DFT results

MACE-MPA-0 (machine-learned potential) predicts that Al5B2P2As5 (R3m) (+3% biaxial strain in the (0001) plane) has a volume of 20.8 Å³/atom.
r2SCAN+rVV10 gives ordered Ta2Se0.25S0.75 (#107) a reflectance at 589 nm of 51.01 %, a refractive index at 589 nm of 2.658, an extinction coefficient at 589 nm of 2.885, a refractive index at 193 nm of 2.032 and an extinction coefficient at 193 nm of 2.539.
MACE-MPA-0 (machine-learned potential) predicts that Ti3Co2Au3 (#189) (+2.25% shear strain between [11-20] and [0001]) has an energy relative to the unstrained cell of 1.163 meV/atom and a shear stress of 1.087 GPa.
DFT-r2SCAN gives CsOsBr6 (#166) (at 1 GPa) a largest spin moment on one atom of 2.067 μB.
AM05 gives Zn3SSe2 (P3m1) a hole mass (harmonic mean over directions) of 0.325 m_e.
MACE-MPA-0 (machine-learned potential) gives CsRbPtC2 (#156) a shear modulus (Hill average) of 13.87 GPa, a Young's modulus (Hill average) of 36.95 GPa, an elastic constant C11 of 34.70 GPa, an elastic constant C12 of 20.84 GPa, an elastic constant C13 of 5.85 GPa and an elastic constant C33 of 289.5 GPa.
TPSSh predicts that ordered GeS0.25Te0.75 (#160) (+1% biaxial strain in the (0001) plane) has a calculated smallest direct gap of 0.627 eV.
DFT-HSE06 gives Nb5W4Co (#123) (remark: not the ground state; doubtful) a density of states within about 0.2 eV of the Fermi level of 0.508 states/eV per atom.
evGW0@r2SCAN gives Ag3SO3F3 (R3) a calculated smallest direct gap of 2.733 eV.
PET-OMAD-S (machine-learned potential) predicts that Ag2CdGeS3Te (#6) has a volume of 24.3 Å³/atom.
DFT-r2SCAN predicts that W2Pt4Ni3 (#12) (-2.4% uniaxial strain along [100]) has a density of states within about 0.2 eV of the Fermi level of 0.442 states/eV per atom, an energy relative to the unstrained cell of 7.432 meV/atom and a uniaxial stress, positive in tension of -7.181 GPa.
SG4 gives BeCd3Se2Te2 (Pmm2) a lowest optical phonon at the zone centre (negative if imaginary) of 26.27 cm⁻¹, an onset of strong absorption (10 per μm) of 2.168 eV, a reflectance at 589 nm of 29.07 %, a refractive index at 589 nm of 3.282, an extinction coefficient at 589 nm of 0.417 and a refractive index at 193 nm of 1.612.
DFT-r2SCAN predicts that Ti6RuGa2 (#189) has a density of 5.978 g/cm³, a mean distance to the nearest neighbour of 2.639 Å, a lattice constant a of 7.418 Å, a lattice constant c of 3.076 Å and a mean distance from the Ru site to its 6 nearest neighbours of 2.505 Å.
DFT-r2SCAN predicts that Sc6MgZnO2 (Fm-3m) (+1.6% biaxial strain in the (110) plane) has a density of states within about 0.2 eV of the Fermi level of 0.499 states/eV per atom, an energy relative to the unstrained cell of 6.094 meV/atom and a mean in-plane stress, positive in tension of 3.422 GPa.
DFT-PBEsol gives ScSF (#129) an elastic constant C33 of 230.5 GPa, an elastic constant C44 of 60.79 GPa, a Poisson's ratio (Hill average) of 0.277, a longitudinal speed of sound in a polycrystal of 7.412 km/s, a transverse speed of sound in a polycrystal of 4.118 km/s and an elastic Debye temperature of 575.4 K.
PBEsol+SOC predicts that CeIrAl4Si2 (#123) has a net magnetic moment of 0.02 μB/atom.
DFT-PBEsol gives Cd3PbTe4 (#221) a density of states within about 0.2 eV of the Fermi level of 0.276 states/eV per atom, a shear modulus (Hill average) of 23.82 GPa, a Young's modulus (Hill average) of 62.07 GPa, an elastic constant C11 of 101.7 GPa, an elastic constant C12 of 28.00 GPa and an elastic constant C44 of 17.66 GPa.
MACE-MPA-0 (machine-learned potential) predicts that Y8Te3Se (Amm2) (remark: without LO-TO splitting) has a highest zone-center phonon frequency of 182 cm-1.
DFT-r2SCAN predicts that tellurium disulfide (#92) has an onset of strong absorption (10 per μm) of 1.519 eV, a reflectance at 589 nm of 41.79 %, a refractive index at 589 nm of 4.132, an extinction coefficient at 589 nm of 1.435, a refractive index at 193 nm of 1.119 and an extinction coefficient at 193 nm of 1.446.
DFT-r2SCAN predicts that AuInO2 (#166) has a calculated band gap of 0.26 eV.
AM05 predicts that RbMgAgTe2 (I-4m2) (remark: without LO-TO splitting) has a highest zone-center phonon frequency of 253 cm-1.
PET-OMat-S (machine-learned potential) predicts that Co2NiCu (#11) (-1.5% uniaxial strain along [100]) has a volume of 11.0 Å³/atom.
DFT-HSE06 gives VCo3 (#194) (-3% biaxial strain in the (10-10) plane) a density of states within about 0.4 eV of the Fermi level of 0.329 states/eV per atom, an energy relative to the unstrained cell of 37.82 meV/atom and a mean in-plane stress, positive in tension of -20.38 GPa.
DFT-PBEsol predicts that MnCo2Ni9 (#123) has a volume of 10.6 Å³/atom.